First-principles data

compound & space group & case & experiment & method & result \\
\hline
BiSeBr & P63mc & +2.25% biaxial strain in the (0001) plane & unstrained BiSeBr (Pnma): density 6.94 g/cm³ (298 K, X-ray) & HSE06+D3 & lattice constant a 4.227 Å; c lattice constant 12.85 Å; ρ$_{calc}$ 6.143 g/cm^3; mean NN distance 2.922 Å; minimum first-shell coordination distance d$_{min}$ of Bi 2.850 Å; distance from Bi to its farthest first-shell neighbor 3.067 Å \\
Rb4H4TeS3 & Cm & - & - & DFT (r2SCAN) & static dielectric constant κ 6.8 \\